Computed values

1. Ca3TeSe2 (Immm): r2SCAN+rVV10 net moment 0.0 μB/atom
2. AuSi (Cmcm): r2SCAN density 8.49 g/cm³, energy above competing phases 3 meV/atom, cohesive energy 4.04 eV/atom, states at Fermi level 0.04 per eV per atom
3. lithium tellurate (P2_1/c): G0W0 with the Bethe-Salpeter equation (from r2SCAN) energy of the lowest direct exciton by G0W0 and the Bethe-Salpeter equation 4.57 eV, binding energy of the lowest singlet exciton on G0W0's levels 0.89 eV
4. Ga2Pt2Gd (P4/nmm): r2SCAN volume 18 Å³/atom
5. magnesium metavanadate (C2/c): r2SCAN+U electronic permittivity 3.65, lowest optical vibration 75 cm⁻¹, highest vibration at Γ, with the longitudinal shift 1053 cm⁻¹, largest principal refractive index 2.05, largest principal Born charge of V 5.77 e
6. Ir2LaGe2 (P4/nmm), (101)-oriented surface: r2SCAN surface energy 1.4 J/m2
7. Ag2FeSiS4 (Pmn21): time-dependent r2SCAN main peak of electron energy loss by TDDFT 19.2 eV
8. BaNiO3-type barium titanium sulfide, (30-31)-oriented surface: r2SCAN+rVV10 surface energy 0.5 J/m2
9. silylpotassium (Pnma), (001)-oriented surface: r2SCAN+rVV10 surface energy 0.3 J/m2
10. lanthanum metaphosphate (C222_1): HSE06 computed least direct gap 7.56 eV
11. Ca5B3N6 (Im-3m): r2SCAN net moment 0.0 μB/atom
12. TiCa2O4 (Pbam): HSE06 computed least direct gap 4.33 eV
13. InAs2Te (P4/mmm), (110) surface: r2SCAN+rVV10 (remark: perhaps lowered by a distortion) surface energy 0.2 J/m2
14. HfAg2Te3 (C2/m): r2SCAN shear modulus 18 GPa, Young's modulus 46 GPa
15. Au13Ba (Fm-3c), element: Ba: a learned potential, harmonic, on a structure that the potential relaxed and DFT didn't lowest optical phonon at Γ (negative if imaginary) by a learned potential 41 cm⁻¹, highest phonon at Γ without the LO shift by a learned potential 169 cm⁻¹, lowest phonon among the waves that double the cell (negative if imaginary) by a learned potential 24 cm⁻¹, most imaginary phonon (negative, or 0 if there is none) by a learned potential 0 cm⁻¹, top of the phonon spectrum by a learned potential 170 cm⁻¹, mean phonon frequency by a learned potential 92 cm⁻¹
16. T2-phase Ta5GeB2: r2SCAN, for the best-conducting or the mean polarisation (remark: above a zero of ε1 at 0.64 eV that is too damped to count) energy of the lowest plasmon for the best-conducting or the mean polarisation 22.25 eV